Simulation summary

At the r2SCAN+rVV10 level, hexagonal Mo1 Te4 V1 [P-6m2, hexagonal] shows a lowest Γ-point phonon frequency excluding acoustic modes (imaginary reported as negative) of 22.74 cm⁻¹.

At the HSE level, tetragonal Cu1 Ni2 Ta1 [I4/mmm, tetragonal] shows a lowest Γ-point phonon frequency excluding acoustic modes (imaginary reported as negative) of 143.2 cm⁻¹.

According to r²SCAN, In5NP4 [R3m] (+3% uniaxial strain along [0001]) has a lowest Γ-point phonon frequency excluding acoustic modes (imaginary reported as negative) of 38.98 cm⁻¹.

At the HSE level, tetragonal Ag4 Cl5 Na1 [I4/mmm, tetragonal] (-0.75% axial strain in the [001] direction) shows a lowest Γ-point phonon frequency excluding acoustic modes (imaginary reported as negative) of 24.78 cm⁻¹.

According to r²SCAN, MgScTi [I4mm] has a lowest Γ-point phonon frequency excluding acoustic modes (imaginary reported as negative) of 197.9 cm⁻¹, a basal-plane ρe-ph at 300 K of 22.19 uOhm cm, a c-axis electron-phonon resistivity at 300 K of 61.70 uOhm cm, an electron-phonon coupling strength λ of 0.209 and an electron mean free path λ (300 K) of 10.35 nm.

At the PET-OMat-S+D3(BJ) (machine-learned potential) level, tetragonal Ag1 Cu1 In2 Te4 [I-4, tetragonal] (at a pressure of 1 GPa) shows a lowest Γ-point phonon frequency excluding acoustic modes (imaginary reported as negative) of 27.49 cm⁻¹.

At the PET-OMAD-S (machine-learned potential) level, tetragonal Au1 Mo1 Ti2 [P4/mmm, tetragonal] shows a lowest Γ-point phonon frequency excluding acoustic modes (imaginary reported as negative) of 118.2 cm⁻¹.

At the r²SCAN level, CaYSeS [R3m] (+3.6% shear strain between [0001] and [1-100]) shows a lowest Γ-point phonon frequency excluding acoustic modes (imaginary reported as negative) of 147.5 cm⁻¹.